{"compound": "Cu16Be7SnGeSi7Te32", "space_group": "P-42m", "method": "HSEsol", "crystallographic density Dx [g/cc]": 5.70, "energy relative to the most stable decomposition products [meV/atom]": 47}
{"compound": "Ca2SiSe4", "space_group": "Pnma", "method": "r²SCAN", "crystallographic density Dx [g/cc]": 3.54, "energy relative to the most stable decomposition products [meV/atom]": 1, "atomization energy per atom [eV per atom]": 4.26}
{"compound": "KAcTe2", "space_group": "R-3m", "method": "r²SCAN+rVV10", "crystallographic density Dx [g/cc]": 5.30, "energy relative to the most stable decomposition products [meV/atom]": -110, "atomization energy per atom [eV per atom]": 4.19}
{"compound": "DyMn4Al8 intermetallic", "space_group": "No. 139", "method": "r²SCAN", "crystallographic density Dx [g/cc]": 4.95, "energy relative to the most stable decomposition products [meV/atom]": -10, "density of states at the Fermi energy [per eV per atom]": 0.30}